Crystal; Symmetry; System; Theory; Remark; me* [m_e]
SnTeO4; Cmmm; -; PBEsol; -; 0.44
Hf2Zr2SnS10; P-3m1; (0001)-plane biaxial strain: -0.75%; PBEsol; -; 0.51
Mg2Zn3S5; R3m; +3% biaxial strain in the (0001) plane; PBE; -; 0.19
BVO4; I-4; uniaxial strain ε = +1.6% along [110]; PBEsol; -; 2.52
K6TaNbSe8; R3; -; r²SCAN; -; 1.17
Al4TeSeS2; P3m1; -; PBE+D3(BJ); -; 0.66
NiH2O2; -; sheet; r²SCAN; -; 0.71
cubic K2SnBr6; Fm-3m; on the lattice of K2SeBr6; PBE; -; 0.31
LaBiIn2O6; P-3m1; (0001)-plane biaxial strain: -1.6%; PBEsol; -; 0.52
cesium strontium chloride (CsSrCl3); P1; -; revPBE+D3(BJ); -; 0.44
In2Ga2P3As; R3m; uniaxial strain ε = +3% along [0001]; rSCAN; -; 0.06
CdPbSTe; P3m1; -; r²SCAN; -; 0.39
BaAl2ZrO6; I-42m; -; LDA; -; 2.04
CdAlS2Cl; P2/m; -; PBE; -; 0.25
Ge2SiN4; Cc; at a pressure of 16 GPa; PBEsol; -; 0.41
GeSiN2O; Cc; uniaxial strain ε = +1% along [010]; BLYP; -; 0.50
GeSi2N4; Pm; (100)-plane biaxial strain: -0.5%; PBEsol; -; 0.40
Mo4S7Se; P3m1; at 2 GPa; GFN1-xTB (tight binding); doubtful: it relaxed to a cell whose proportions differ from the given one's by over 8%; 0.83
KInP2S7; C2; -; LDA; -; 1.35
phosphorus triiodide (PI3); R-3; at a pressure of 8 GPa; r2SCAN+D3(BJ); -; 0.30
AuScCl4; C2/m; -; PBE+D3(BJ); doubtful; 1.27
Ba2ZrSnO6; P4/mmm; -; PBE+U; -; 0.39
thortveitite-type zinc pyrovanadate; -; -; rSCAN; -; 1.43
cubic CsPbCl3; Pm-3m; -; PBEsol; -; 0.25